Calculated properties

| formula | space group | functional | minimum optical phonon frequency ω_min at the Γ point (imaginary modes negative) [cm-1] |
|---|---|---|---|
| monoclinic BaCuBiTe3 | P21/m, monoclinic | PET-OMat-S+D3(BJ) (machine-learned potential) | 29.63 |
| MgIn8 | I4/mmm | BEEF-vdW | 27.66 |